Calculated properties

Zr3BrCl7 (P3m1) by hybrid DFT (HSE06) => computed minimum vertical gap between the valence and conduction bands 1.63 eV